Computed values

Task: estimate the r²SCAN with HSE06 band edges result for a vacancy on the C sublattice (V_C) in LiCa2C3H in P4/mbm (site 2d at 0 0.5 0, in the growth that favours it most).
Answer: defect formation energy at mid-gap 1.37 eV

Task: estimate the r²SCAN with HSE06 band edges result for interstitial H (H_i) in alpha-Al2O3 (in the growth that favours it most).
Answer: defect formation energy at mid-gap 2.51 eV

Task: estimate the r²SCAN+rVV10 with HSE06 band edges result for a vacancy on the Cs sublattice (V_Cs) in CsSbPo2 in P21/c (in the growth that favours it most).
Answer: defect formation energy at mid-gap 1.02 eV

Q: What does r²SCAN+rVV10 with HSE06 band edges give for a vacancy on the Mg sublattice (V_Mg) in Mg2Sn2As3P in C2 (in the growth that favours it most)?
A: The defect formation energy at mid-gap is 2.28 eV.